First-principles data

With r²SCAN, we obtain for HgCdSeTe (space group P3m1) a cell length a of 4.504 Å and a c-axis lattice parameter of 22.01 Å.